Formula & Space group & Functional & E$_{form}$ [eV atom⁻¹] \\
\hline
AlZnNi$_3$Sr & P2/m, #10 & r2SCAN & -0.25 \\
PtSrTe & I4$_1$md, #109 & PET-OMat-S (machine-learned potential) & -1.07 \\
SnSiC$_3$ & R-3m, #166 & rVV10 & 0.80 \\
VRuIrGa & F-43m & LDA & -0.40 \\